| formula | symmetry | system | functional | remark | result |
|---|---|---|---|---|---|
| Sb7As | Fmm2 | - | r²SCAN+D3(BJ) | - | calculated band gap 0.0 eV |
| MgMnAu2 | P4/mmm | (110) facet, 6.8 Å thin film | GGA-PBEsol | - | density of states within about 0.2 eV of the Fermi level 0.451 states/eV per atom; largest spin moment on one atom 4.134 μB |
| L12 VPt3 | - | niobium at the platinum position, on 1 of 24 sublattice sites | r²SCAN | - | lattice constant a 3.906 Å; mean distance from the doped site to its 12 nearest neighbours 2.760 Å; change in volume per atom 0.590 % |
| Ca2Pd3Ga | R-3m | neutral Ga vacancy, 24-atom cell | MVS | - | density of states within about 0.4 eV of the Fermi level 0.358 states/eV per atom |
| Cu | C2/m | palladium on a lattice site (site 1 of 2), on 1 of 27 sublattice sites | r²SCAN+rVV10 | - | density of states within about 0.4 eV of the Fermi level 0.269 states/eV per atom |
| BaLa2O2 | I4/mmm | (100) surface, 8.3 Å film | r²SCAN | - | density of states within about 0.2 eV of the Fermi level 0.869 states/eV per atom |
| WO2F2 | - | niobium at the tungsten position in a sheet, 25% Nb-doped | optPBE-vdW | doubtful: the moment doesn't fit the electron count, so bands are partly filled on this k-mesh | net spin moment of the cell 1.125 μB; largest spin moment on one atom 0.378 μB |
| WMoO6 | Pm | 2D sheet, 1-layer | HSE06@PBE | - | calculated smallest direct gap 3.849 eV |
| Zr3TaC2N2 | R-3m | neutral N vacancy, 32-atom cell, from the pure elements | DFT-LDA | doubtful: it includes the strain energy of another functional's geometry | defect formation energy 4.3 eV |
| TiVO3 | R32 | - | LDA+U | - | largest spin moment on one atom 2.243 μB |
| MnFe5Co6 | C2/m | - | GGA-PBEsol | - | density of states within about 0.4 eV of the Fermi level 0.738 states/eV per atom; spin polarisation near the Fermi level -46.18 %; largest spin moment on one atom 2.994 μB |
| BaAuZnIn | R3m | (11-20) facet, 11.4 Å thin film | optPBE-vdW | - | calculated band gap 0.0 eV |
| Ba3In2O5Cl2 | I4/mmm | neutral Cl vacancy, 24-atom cell, from the pure elements | HSE | doubtful: it includes the strain energy of another functional's geometry | defect formation energy 4.1 eV |
| RbCrSe2 | R3m | (11-20) facet, 3.8 Å thin film | PBEsol+DMFT | - | largest lasting moment of a d shell in the paramagnet 3.175 μB; largest instantaneous moment of a d shell 3.429 μB |
| Li2TlICl2 | I-42m | - | GGA-PBEsol | - | energy of formation -1.4 eV/atom |
| Zr2TaNb2Fe | C2/m | - | GGA-PBEsol | - | energy of formation -0.1 eV/atom |